First-principles data

Crystal & Case & Theory & Remark & Electron-impact total ionization cross section (TICS) at 8 eV [Å²] & Electron-impact total ionization cross section (TICS) at 10 eV [Å²] & Electron-impact total ionization cross section (TICS) at 12 eV [Å²] & Electron-impact total ionization cross section (TICS) at 15 eV [Å²] & Electron-impact total ionization cross section (TICS) at 20 eV [Å²] & Electron-impact total ionization cross section (TICS) at 30 eV [Å²] \\
\hline
gaseous InMe(NMe2) & name: (dimethylamido)(methyl)indium & binary-encounter-Bethe (BEB) theory on G0W0 levels//ωB97X-D3(BJ) & not checked against measurements & 0.124 & 0.874 & 1.76 & 3.53 & 7.19 & 12.3 \\
gaseous CrCp(CO)2(NO) & name: dicarbonyl(cyclopentadienyl)(nitrosyl)chromium & binary-encounter-Bethe (BEB) theory on Hartree-Fock orbitals with an ωB97M-V threshold & not checked against measurements; its ionization threshold is unsure & 0.0535 & 0.441 & 1.45 & 2.87 & 6.21 & 12.7 \\
gaseous Ga(NEt2)2 & name: bis(diethylamido)gallium & binary-encounter-Bethe (BEB) theory on G0W0 levels//ωB97X-D3(BJ) & not checked against measurements & 0.167 & 1.10 & 2.15 & 5.45 & 12.6 & 22.9 \\